{"compound": "one hydrogen atom introduced into the amorphous W36Si14N50 structure", "system": "in one cell, at the highest saddle of the easiest endless path, with nearby atoms Si 1.63, W 1.76, N 2.09 Å away", "method": "r²SCAN", "remark": "a learned potential made the glass", "imaginary vibrational frequency of H in the fixed host (lowest of three modes) [cm⁻¹]": 479, "vibrational frequency of H in the fixed host (middle of three modes) [cm⁻¹]": 1445, "vibrational frequency of H in the fixed host (highest of three modes) [cm⁻¹]": 1845}